HSE06//r2SCAN+rVV10 predicts that the reaction O(surface) + F2(g) → 2 F(surface) + 1/2 O2(g) on initially bare a-Al2O3 after replacement of 0.9 O/nm² with F (2 F per O replaced) (1.11 nm² slab cell) (remark: not checked against measurements; a rebuilt layer, which a real surface needn't reach; one patch of a glass that a learned potential made; the slab may be too thin) has a mean reaction energy (from zero up to this coverage) of -6.12 eV.

r2SCAN+rVV10 gives the reaction 1/2 Cl2(g) → Cl(surface) on Mo(110) + 3.6 Cl/nm² (adsorbed on the bare surface) (0.84 nm² slab cell) (remark: this method missed its lab check) a mean reaction energy (from zero up to this coverage) of -3.29 eV and a mean reaction energy (from 1.2 per nm² up to this coverage) of -3.29 eV.

HSE06//r2SCAN+rVV10 gives the reaction OH(surface) + 1/2 F2(g) → F(surface) + 1/2 O2(g) + 1/2 H2(g) on rearranged form of amorphous SiO2 with OH, after replacing 0.7 OH per nm² by F (1.45 nm² cell) (remark: not checked against measurements; one patch of a glass that a learned potential made) a mean reaction energy (from zero up to this coverage) of -0.67 eV.

rev-vdW-DF2//r2SCAN+rVV10 predicts that the reaction H(surface) + 1/2 Br2(g) → Br(surface) + 1/2 H2(g) on Si(100)-(2×1), with one H on each dimer atom, after replacing 5.1 H per nm² by Br (1.18 nm² cell) (remark: r2SCAN+rVV10 missed its lab check on metals) has a mean reaction energy (from zero up to this coverage) of -1.32 eV.

rev-vdW-DF2//r2SCAN+rVV10 gives the reaction HF(g) → HF(surface, split or whole) on fluorinated rutile SnO2(110), with 4.7 terminal F and 4.7 bridging F per nm², after adsorbing 6.2 HF per nm² (1.29 nm² cell) (remark: not checked against measurements; a rebuilt layer, which a real surface needn't reach; sensitive to the slab's thickness) a mean reaction energy (from zero up to this coverage) of -0.51 eV and a mean reaction energy (from 4.7 per nm² up to this coverage) of -0.66 eV.

r2SCAN+rVV10 gives the reaction F(g) → F(surface) on AlN(10-10) + 4.3 F/nm² (adsorbed on the bare surface) (0.93 nm² slab cell) (remark: not checked against measurements; a rebuilt layer, which a real surface needn't reach) a mean reaction energy (from zero up to this coverage) of -5.13 eV.

HSE06//r2SCAN+rVV10 gives the reaction O(surface) + 2 HF(g) → 2 F(surface) + H2O(g) on rearranged fluorinated m-ZrO2(-111) with surface F, after 1.5 O/nm² are each replaced by 2 F (1.33 nm² slab cell) (remark: not checked against measurements; a rebuilt layer, which a real surface needn't reach) a mean reaction energy (from zero up to this coverage) of -1.27 eV and a mean reaction energy (from 0.8 per nm² up to this coverage) of -1.65 eV.

rev-vdW-DF2//r2SCAN+rVV10 gives the reaction Br(g) → Br(surface) on Cu(111) + 6.1 Br/nm² (adsorbed on the bare surface) (0.66 nm² slab cell) (remark: r2SCAN+rVV10 missed its lab check) a mean reaction energy (from zero up to this coverage) of -3.10 eV.

r2SCAN+rVV10 gives the reaction HCl(g) → Cl(surface) + 1/2 H2(g) on Al(110) + 2.2 Cl/nm² (adsorbed on the bare surface) (0.90 nm² slab cell) (remark: this method missed its lab check) a mean reaction energy (from zero up to this coverage) of -1.59 eV.

r2SCAN+rVV10 predicts that the reaction HCl(g) → Cl(surface) + 1/2 H2(g) on Ru(0001) + 5.3 Cl/nm² (adsorbed on the bare surface) (0.76 nm² slab cell) (remark: this method missed its lab check) has a mean reaction energy (from zero up to this coverage) of -1.90 eV.

HSE06//r2SCAN+rVV10 gives the reaction H(g) → H(surface) on otherwise clean (10-10) surface of wurtzite ZnO at an adsorbed hydrogen coverage of 4.5 atoms nm⁻² (1.34 nm² slab cell) (remark: not checked against measurements) a mean reaction energy (from zero up to this coverage) of -2.43 eV.

HSE06//r2SCAN+rVV10 gives the reaction O(surface) + Cl2(g) → 2 Cl(surface) + 1/2 O2(g) on initially bare anatase TiO2(101), after replacing 1.7 O per nm² by 2 Cl each (1.16 nm² cell) (remark: not checked against measurements) a mean reaction energy (from zero up to this coverage) of -0.05 eV.

RPBE//r2SCAN+rVV10 gives the reaction 1/2 I2(g) → I(surface) on I/NiSi(010) (coverage 0.9 atoms nm⁻², clean starting surface, Pnma cell with b shortest) (1.13 nm² slab cell) (remark: not checked against measurements; the starting surface has a lower form) a mean reaction energy (from zero up to this coverage) of -1.26 eV.

r2SCAN+rVV10 predicts that the reaction N(surface) + 3/2 Cl2(g) → 3 Cl(surface) + 1/2 N2(g) on rearranged, initially bare β-Si3N4(0001) with 4.0 N/nm² each replaced by 3 Cl (1.50 nm² slab cell) (remark: not checked against measurements; a rebuilt layer, which a real surface needn't reach; its edge-sharing tetrahedra may be unusually reactive) has a mean reaction energy (from zero up to this coverage) of -5.69 eV.

rev-vdW-DF2//r2SCAN+rVV10 gives the reaction F(g) → F(surface) on initially clean Ge(100)-p(2×2) with buckled dimers after adsorption of 15.6 F atoms per nm² (1.28 nm² slab cell) (remark: r2SCAN+rVV10 missed its lab check on metals; a rebuilt layer, which a real surface needn't reach) a mean reaction energy (from zero up to this coverage) of -4.45 eV.

RPBE//r2SCAN+rVV10 predicts that the reaction HF(g) → HF(surface, split or whole) on initially bare MgO(100) surface at HF coverage of 17.0 nm⁻² (1.41 nm² slab cell) (remark: not checked against measurements; a rebuilt layer, which a real surface needn't reach) has a mean reaction energy (from zero up to this coverage) of -1.26 eV and a mean reaction energy (from 11.4 per nm² up to this coverage) of -1.10 eV.

HSE06//r2SCAN+rVV10 gives the reaction O(surface) + 2 HBr(g) → 2 Br(surface) + H2O(g) on rearranged, initially bare β-Ga2O3(010) with 5.1 O/nm² each replaced by 2 Br (1.37 nm² slab cell) (remark: not checked against measurements; a rebuilt layer, which a real surface needn't reach) a mean reaction energy (from zero up to this coverage) of -1.72 eV and a mean reaction energy (from 2.9 per nm² up to this coverage) of -0.87 eV.

HSE06//r2SCAN+rVV10 predicts that the reaction OH(surface) + 1/2 F2(g) → F(surface) + 1/2 O2(g) + 1/2 H2(g) on hydroxyl-terminated cubic bixbyite In2O3(111) carrying 3.4 bridging OH groups per nm², after 1.1 OH groups per nm² were each replaced by one F (1.78 nm² slab cell) (remark: not checked against measurements) has a mean reaction energy (from zero up to this coverage) of -0.72 eV.

RPBE//r2SCAN+rVV10 gives the reaction 1/2 H2(g) → H(surface) on Ni(111) + 19.2 H/nm² (adsorbed on the bare surface) (0.62 nm² slab cell) (remark: r2SCAN+rVV10 missed its lab check; its electronic state is in doubt) a mean reaction energy (from zero up to this coverage) of -0.32 eV and a mean reaction energy (from 14.4 per nm² up to this coverage) of -0.30 eV.

rev-vdW-DF2//r2SCAN+rVV10 predicts that the reaction HF(g) → HF(surface, split or whole) on (111)-oriented bixbyite-phase Y2O3 with HF adsorbed on its previously bare surface at an areal density of 9.3 nm⁻² (1.94 nm² slab cell) (remark: not checked against measurements; a rebuilt layer, which a real surface needn't reach) has a mean reaction energy (from zero up to this coverage) of -1.87 eV and a mean reaction energy (from 6.2 per nm² up to this coverage) of -1.31 eV.

r2SCAN+rVV10 predicts that the reaction HCl(g) → Cl(surface) + 1/2 H2(g) on single-layer MoS2 with 8.6 adsorbed Cl atoms per nm² (1.40 nm² slab cell) (remark: not checked against measurements; a rebuilt layer, which a real surface needn't reach) has a mean reaction energy (from zero up to this coverage) of 0.98 eV.

rev-vdW-DF2//r2SCAN+rVV10 predicts that the reaction 1/2 O2(g) → O(surface) on TiN(100) + 5.6 O/nm² (adsorbed on the bare surface) (0.71 nm² slab cell) (remark: not checked against measurements; a rebuilt layer, which a real surface needn't reach) has a mean reaction energy (from zero up to this coverage) of -3.13 eV and a mean reaction energy (from 2.8 per nm² up to this coverage) of -3.37 eV.

rev-vdW-DF2//r2SCAN+rVV10 predicts that the reaction F(g) → F(surface) on NiAl(110) + 17.3 F/nm² (adsorbed on the bare surface) (0.92 nm² slab cell) (remark: r2SCAN+rVV10 missed its lab check; a rebuilt layer, which a real surface needn't reach) has a mean reaction energy (from zero up to this coverage) of -5.42 eV.

RPBE//r2SCAN+rVV10 predicts that the reaction HI(g) → I(surface) + 1/2 H2(g) on Pt(111) + 11.2 I/nm² (adsorbed on the bare surface) (0.80 nm² slab cell) (remark: r2SCAN+rVV10 missed its lab check; a rebuilt layer, which a real surface needn't reach; r2SCAN+rVV10's magnetism here may be an artefact) has a mean reaction energy (from zero up to this coverage) of -0.37 eV.

r2SCAN+rVV10 gives the reaction 1/2 Br2(g) → Br(surface) on Ir(111) + 3.9 Br/nm² (adsorbed on the bare surface) (0.76 nm² slab cell) (remark: this method missed its lab check) a mean reaction energy (from zero up to this coverage) of -2.02 eV and a mean reaction energy (from 1.3 per nm² up to this coverage) of -1.98 eV.

rev-vdW-DF2//r2SCAN+rVV10 predicts that the reaction Cl(g) → Cl(surface) on initially bare Ag(111), after adsorbing 13.9 Cl per nm² (0.86 nm² cell) (remark: r2SCAN+rVV10 missed its lab check; a rebuilt layer, which a real surface needn't reach) has a mean reaction energy (from zero up to this coverage) of -2.65 eV.

rev-vdW-DF2//r2SCAN+rVV10 predicts that the reaction HF(g) → F(surface) + 1/2 H2(g) on RuAl(110) + 8.0 F/nm² (adsorbed on the bare surface) (1.00 nm² slab cell) (remark: r2SCAN+rVV10 missed its lab check; a rebuilt layer, which a real surface needn't reach; r2SCAN+rVV10's magnetism here may be an artefact) has a mean reaction energy (from zero up to this coverage) of -1.37 eV.

rev-vdW-DF2//r2SCAN+rVV10 predicts that the reaction OH(surface) + 1/2 F2(g) → F(surface) + 1/2 O2(g) + 1/2 H2(g) on rearranged form of hydroxylated hexagonal La2O3(0001), with OH, after replacing 0.8 OH per nm² by F (1.20 nm² cell) (remark: not checked against measurements) has a mean reaction energy (from zero up to this coverage) of -1.18 eV.

r2SCAN+rVV10 gives the reaction H2O(g) → O(surface) + H2(g) on Si0.5Ge0.5(100)-(2×1), with one Cl on each dimer atom, after adsorbing 6.5 O per nm² (1.23 nm² cell) (remark: this method missed its lab check on metals; a rebuilt layer, which a real surface needn't reach; one random arrangement of the alloy) a mean reaction energy (from zero up to this coverage) of -1.43 eV.

r2SCAN+rVV10 predicts that the reaction O(surface) + 2 HBr(g) → 2 Br(surface) + H2O(g) on initially bare monoclinic HfO2 (-111) surface after exchanging 1.5 O nm⁻² for 2 Br apiece (1.31 nm² slab cell) (remark: not checked against measurements) has a mean reaction energy (from zero up to this coverage) of -2.38 eV and a mean reaction energy (from 0.8 per nm² up to this coverage) of -2.26 eV.